First-principles data

crystal & case & method & remark & result \\
\hline
the reaction CCCC* → 2 C2* on Rh(111) & - & harmonic transition-state theory on rev-vdW-DF2 & this method missed its lab check on barriers & log10 of the forward rate constant in s⁻¹ (200 °C) -3.3; log10 of the forward rate constant in s⁻¹ (300 °C) -0.5; log10 of the forward rate constant in s⁻¹ (400 °C) 1.5; log10 of the backward rate constant in s⁻¹ (300 °C, per site at unit coverages) 1.1 \\
the reaction cyclo[CH(O)CHCHCHCHCH]* → cyclo[CCHCH(O)CHCHCH]* + H* on Ru(10-15) & - & harmonic transition-state theory on rev-vdW-DF2 & this method missed its lab check on barriers & log10 of the forward rate constant in s⁻¹ (200 °C) 7.3; log10 of the forward rate constant in s⁻¹ (300 °C) 8.3; log10 of the forward rate constant in s⁻¹ (400 °C) 9.0; log10 of the backward rate constant in s⁻¹ (300 °C, per site at unit coverages) 7.2 \\
the reaction CHCCCH* → CHCCC* + H* on Mo(110) & - & harmonic transition-state theory on optB88-vdW//rev-vdW-DF2 & the same calculation in rev-vdW-DF2 missed its lab check on barriers & log10 of the forward rate constant in s⁻¹ (200 °C) 4.4; log10 of the forward rate constant in s⁻¹ (300 °C) 5.9; log10 of the forward rate constant in s⁻¹ (400 °C) 7.0; log10 of the backward rate constant in s⁻¹ (300 °C, per site at unit coverages) 3.6; log10 of the reaction probability per collision from the gas (300 °C) 0.0 \\
the reaction Ir(CH3C(O)CC(CH3)O)(acac)* → Ir(acac)* + CH3C(O)CC(CH3)O* on Ir(111) & acac: acetylacetonate & harmonic transition-state theory on RPBE//rev-vdW-DF2 & - & log10 of the forward rate constant in s⁻¹ (200 °C) 6.8; log10 of the forward rate constant in s⁻¹ (300 °C) 8.2; log10 of the forward rate constant in s⁻¹ (400 °C) 9.1; log10 of the backward rate constant in s⁻¹ (300 °C, per site at unit coverages) 4.1 \\